pair of neutral Sc and Bi atoms in vacuum, zero of energy at infinitely separated atoms, lowest electronic state obtained by scalar-relativistic LDA (remark: not checked against measurements; lacks spin-orbit coupling, which matters here) -> interaction energy at a separation of 1.8 Å 6.093 eV, interaction energy at a separation of 2 Å 0.434 eV, interaction energy at a separation of 2.2 Å -2.186 eV, interaction energy at a separation of 2.4 Å -3.144 eV
pair of neutral Br and Nb atoms in vacuum, zero of energy at infinitely separated atoms, lowest electronic state obtained by scalar-relativistic MP2 (remark: not checked against measurements) -> interaction energy at a separation of 0.4 Å 4206.7 eV, interaction energy at a separation of 0.45 Å 3059.8 eV, interaction energy at a separation of 0.5 Å 2223.6 eV, interaction energy at a separation of 0.6 Å 1183.0 eV, interaction energy at a separation of 0.7 Å 686.8 eV, interaction energy at a separation of 0.8 Å 427.3 eV